DFT results

compound; symmetry; theory; spin magnetic moment μS on the iron atom [μB]; experiment
ilmenite FeTiO₃; R-3; MS2; 0.00; ordered moment = 4 μB (for Fe, approximate, neutron diffraction)
yttrium iron garnet (Y₃Fe₅O₁₂); -; BLYP; 3.55; ordered moment = 3.75 μB (garnet, for Fe, octahedral (a) site, polarized neutron diffraction)